PBEsol run on IrPtGeSi (space group Pmc21), (010) surface plane, 18.2 Å film finished: work function = 4.93 eV
r2SCAN run on CoFe (space group Cmmm), (100) surface plane, 9.9 Å film finished: work function = 3.76 eV
PBE run on BaGe3 (space group P63/mmc), (10-11) surface plane, 7.7 Å film finished: work function = 3.72 eV
RPBE run on Be2B, film, in (111) orientation,, about 11 Å thick finished: work function = 4.47 eV
PBE run on PdNiGeSi (space group Pmc21), (010) surface plane, 6.1 Å film finished: work function = 4.22 eV
PBEsol run on Heusler MnCo2Sb, (110) surface plane, 4.2 Å film finished: work function = 4.40 eV
PBE run on NaMnP (space group P4/nmm), (100) surface, 3.8 Å film finished: work function = 2.89 eV
r2SCAN run on HfTa2O6 (space group P-3m1), (10-10) surface plane, 12.6 Å film finished: work function = 3.05 eV
PBEsol run on anti-K2NiF4-type Sr4Sb2O, (100) surface plane, 7.4 Å film finished: work function = 3.15 eV
PBE run on MoSi2, film, in (100) orientation,, about 8 Å thick, with W for the outermost Mo finished: work function = 4.94 eV
WC run on HfSi (space group P63/mmc), (10-10) surface plane, 15.9 Å film finished: work function = 4.54 eV
rSCAN run on trigonal Te (space group P3121), (0001) surface, 13.9 Å film finished: work function = 4.73 eV; vs lab value: Te (P3121): work function = 4.8 eV (approximate value)
r2SCAN run on WSiGe (space group Pmmn), (010) surface plane, 4.0 Å film finished: work function = 4.59 eV
LDA run on AuCuSb2, film, in (10-10) orientation,, about 11 Å thick, with In for the outermost Sb finished: work function = 4.24 eV
LDA run on Ti2HfCN2 (space group P-3m1), (10-10) surface, 8.0 Å film finished: work function = 4.25 eV
HSE06 run on SiC (space group P3m1), (11-20) surface plane, 6.2 Å film (remark: doubtful: the step to a band edge, which was taken from another method's bands, may not hold here) finished: work function = 4.90 eV; vs lab value: SiC (hexagonal, P63mc): work function = 4.4 eV (300 K)